First-principles data

Q: What does PBEsol with a finer k-mesh on r2SCAN+rVV10 geometries give for a ferroelectric Pca2_1 Hf0.5Zr0.5O2(001) film sandwiched between N-terminated TiN(111) electrodes under short-circuit conditions (8 cation planes thick, ordered alloy, rock-salt TiN strained to fit the film, abrupt single-domain model, polarization counted from cubic fluorite, with 1/2 O added and 1/2 H added for each outermost cation at its top interface, polarized toward the top interface) (remark: the same calculation in HSE06 missed its lab check; an electrode reconstructed)?
A: The φ_Bn at the interface where P points from the electrode into the film is 1.87 eV, the electron injection barrier at the electrode to which the polarization points is 2.11 eV, the hole barrier height for polarization directed away from the interface is 2.17 eV and the hole injection barrier at the electrode to which the polarization points is 1.93 eV.

Task: estimate the HSE06 band edges on the r2SCAN+rVV10 line-up result for a shorted capacitor of wurtzite Al0.67Sc0.33N (0001) between Ti-ended TiN(111) electrodes (8 cation planes thick, ordered alloy with zigzag chains of the rarer cation, rock-salt TiN strained to fit the film, abrupt single-domain model, with Hf in place of all the outermost cations at its top interface, polarized toward the top interface) (remark: this method missed its lab check; the electrode is strained by up to 5.6%).
Answer: φ_Bn at the interface where P points from the electrode into the film 0.85 eV, electron injection barrier at the electrode to which the polarization points 1.24 eV, hole barrier height for polarization directed away from the interface 3.31 eV and hole injection barrier at the electrode to which the polarization points 2.92 eV

Q: What does PBEsol with a finer k-mesh on r2SCAN+rVV10 geometries give for a wurtzite-phase Ga0.67Sc0.33N (0001) layer between two grounded Al-terminated IrAl (001) contacts (8 cation layers, cation-ordered alloy with the minority species in zigzag chains, CsCl-structured IrAl strained into lattice match with the film, sharp-interface monodomain model) (remark: the same calculation in HSE06 missed its lab check)?
A: The φ_Bn at the interface where P points from the electrode into the film is 0.45 eV, the electron injection barrier at the electrode to which the polarization points is 1.63 eV, the hole barrier height for polarization directed away from the interface is 2.61 eV and the hole injection barrier at the electrode to which the polarization points is 1.43 eV.

Q: What does PBEsol with a finer k-mesh on r2SCAN+rVV10 geometries give for a (001)-oriented ferroelectric PbZr0.5Ti0.5O3 film (P4mm) sandwiched between short-circuited iridium-terminated IrAl(001) electrodes (17 cation planes thick, ending in PbO, ordered alloy, CsCl-type IrAl strained to fit the film, abrupt single-domain model) (remark: the same calculation in HSE06 missed its lab check; the electrode is strained by up to 5.7%)?
A: The φ_Bn at the interface where P points from the electrode into the film is 1.01 eV, the electron injection barrier at the electrode to which the polarization points is 1.06 eV, the hole barrier height for polarization directed away from the interface is 1.38 eV and the hole injection barrier at the electrode to which the polarization points is 1.33 eV.

Task: estimate the RPBE on r2SCAN+rVV10 geometries result for a shorted capacitor of polar (Pca21) Hf0.5Zr0.5O2 (001) between Mo(111) electrodes (8 cation planes thick, ordered alloy, bcc Mo strained to fit the film, abrupt single-domain model, polarization counted from cubic fluorite) (remark: the same calculation in HSE06 missed its lab check; the electrode is strained by up to 6.3%; an electrode reconstructed).
Answer: electron injection barrier at the electrode to which the polarization points 2.17 eV and hole injection barrier at the electrode to which the polarization points 2.00 eV

Q: What does LDA on r2SCAN+rVV10 geometries give for a ferroelectric Pca2_1 ZrO2(001) film sandwiched between Ti-terminated TiN(111) electrodes under short-circuit conditions (8 cation planes thick, rock-salt TiN strained to fit the film, abrupt single-domain model, polarization counted from cubic fluorite, with 1/2 O added for each outermost cation at its top interface, polarized toward the top interface) (remark: the same calculation in HSE06 missed its lab check)?
A: The φ_Bn at the interface where P points from the electrode into the film is 0.75 eV, the electron injection barrier at the electrode to which the polarization points is 0.30 eV, the hole barrier height for polarization directed away from the interface is 3.06 eV and the hole injection barrier at the electrode to which the polarization points is 3.51 eV.

Q: What does PBEsol with a finer k-mesh on r2SCAN+rVV10 geometries give for a shorted capacitor of polar (Pca21) ZrO2 (001) between W(110) electrodes (8 cation planes thick, bcc W strained to fit the film, abrupt single-domain model, polarization counted from cubic fluorite, with 1/2 O removed and 1/2 F added for each outermost cation at its top interface, polarized away from the top interface) (remark: the same calculation in HSE06 missed its lab check)?
A: The φ_Bn at the interface where P points from the electrode into the film is 1.16 eV, the electron injection barrier at the electrode to which the polarization points is 1.64 eV, the hole barrier height for polarization directed away from the interface is 2.69 eV and the hole injection barrier at the electrode to which the polarization points is 2.21 eV.

Q: What does PBEsol with a finer k-mesh on r2SCAN+rVV10 geometries give for a ferroelectric Pca2_1 Hf0.5Zr0.5O2(001) film sandwiched between B-terminated TiB2(0001) electrodes under short-circuit conditions (8 cation planes in the ordered alloy film, lattice mismatch taken up by straining the AlB2-type TiB2, sharp-interface monodomain model, polarization relative to the cubic fluorite parent) (remark: the same calculation in HSE06 missed its lab check)?
A: The electron injection barrier at the electrode to which the polarization points is 2.70 eV and the hole injection barrier at the electrode to which the polarization points is 1.40 eV.